rVV10 gives SnTi2Se6 (space group C2/m, No. 12) a N(E) within ~0.2 eV of EF of 0.270 states/eV per atom.
DFT-PBEsol predicts that Hf2NiSi2 (space group Immm, No. 71) has a N(E) within ~0.2 eV of EF of 0.612 states/eV per atom, a Hill-averaged shear modulus GH of 111.5 GPa, a Young's modulus (Voigt–Reuss–Hill average) of 275.9 GPa, a Poisson's ratio (Hill) of 0.237, an aggregate compressional wave velocity VP of 5.607 km/s and an isotropic aggregate VS of 3.291 km/s.
r2SCAN+SOC gives RbRaF6 (space group Pm-3, No. 200) (uniaxially strained by -1% along [001]) a N(E) within ~0.2 eV of EF of 1.315 states/eV per atom, an energy difference ΔE with respect to the unstrained lattice of 0.084 meV per atom and a uniaxial stress σ (positive in tension) of -0.150 GPa.
DFT (r2SCAN) gives Pd5Cu (space group P-62m, No. 189) (remark: doubtful) a N(E) within ~0.2 eV of EF of 1.798 states/eV per atom.